Q: What does HISS+SOC give for Mg₂PbZnSe₄ in I4̄2m (lattice parameters set to Mg₂HgZnSe₄ values)?
A: The lowest zone-centre optic mode frequency (negative when imaginary) is 25.45 cm-1.

Task: estimate the PBEsol result for Mo6RhCu in Pm-3.
Answer: lowest zone-centre optic mode frequency (negative when imaginary) 81.77 cm-1

Task: estimate the PBEsol result for BaMnWO₆ in P312 (under uniaxial strain of -2% in the [112̄0] direction).
Answer: maximum local spin moment 2.509 μB, total energy per atom referenced to zero strain 2.380 meV/atom and uniaxial stress σ (positive in tension) -2.624 GPa

Q: What does GFN1-xTB (tight binding) give for In₂Ga₃AlP₆ in P3m1?
A: The V/N is 23.2 Å³ per atom.

Task: estimate the MACE-MPA-0+D3(BJ) (machine-learned potential) result for KNa4CuO2Se in P4/mmm.
Answer: enthalpy of formation -1.20 eV per atom

Task: estimate the r2SCAN result for Si2SO3 in C2.
Answer: static εr 4.7

Q: What does HSE12s give for MgHfPtZn in F4̄3m (+1.5% (001) biaxial strain)?
A: The DOS within ~0.2 eV of EF is 0.376 states/eV per atom, the Fermi-surface average of vF is 5.057 10⁵ m/s, the total energy per atom referenced to zero strain is 2.775 meV/atom and the average in-plane stress (tensile positive) is 1.857 GPa.

Q: What does r2SCAN give for A15 Mo3Sn in Pm-3n?
A: The ρ_calc is 10.22 g/cm^3, the mean nearest-neighbor separation is 2.622 Å, the cell parameter a is 5.094 Å and the average distance from the Sn site to its 12 nearest neighbors is 2.847 Å.
When Mo3Sn (Pm-3n) is measured, a = 5.09 Å (A15).

Q: What does MACE-MPA-0 (machine-learned potential) give for SrTlB2O6 in R-3?
A: The lowest zone-centre optic mode frequency (negative when imaginary) is 80.06 cm-1.

Task: estimate the LDA result for NaCa₂SbO in P4/mmm.
Answer: enthalpy of formation -1.92 eV per atom

Q: What does r2SCAN give for half-Heusler TaPtGa?
A: The cell parameter a is 6.021 Å, the ρ_calc is 13.56 g/cm^3 and the mean nearest-neighbor separation is 2.607 Å.

Task: estimate the r2SCAN0 result for chalcopyrite copper aluminum ditelluride (-3% (100) biaxial strain).
Answer: calculated Eg (direct) 2.944 eV, total energy per atom referenced to zero strain 12.90 meV/atom and average in-plane stress (tensile positive) -2.547 GPa
When unstrained CuAlTe2 (I-42d) is measured, the band gap is 2.06 eV (approximate).

Task: estimate the r2SCAN result for ordered Sn₀.₂₅Si₀.₇₅ in P4̄m2 (pressurized to 1 GPa).
Answer: cell parameter a 4.016 Å, lattice constant c 5.728 Å, ρ_calc 3.648 g/cm^3, mean nearest-neighbor separation 2.428 Å, shortest Sn–X distance (X in the first shell) 2.552 Å and distance from Sn to its farthest first-shell neighbor 2.552 Å

Task: estimate the PBEsol result for SrLa₂Se₄ in Fd3̄m.
Answer: polycrystalline shear modulus in the Voigt-Reuss-Hill approximation 7.52 GPa, VRH-averaged elastic modulus E 21.33 GPa, C11 47.71 GPa, C12 41.96 GPa and C44 13.98 GPa

Q: What does B1WC give for MgO in Fm-3m (+1.5% shear strain between [001] and [110])?
A: The calculated Eg (direct) is 6.215 eV.
Experimentally, unstrained MgO (rock-salt, Fm-3m) has a band gap of 7.8 eV (approximate).

Q: What does optB86b-vdW give for ThGeSe in I4/mmm?
A: The DOS within ~0.4 eV of EF is 0.235 states/eV per atom.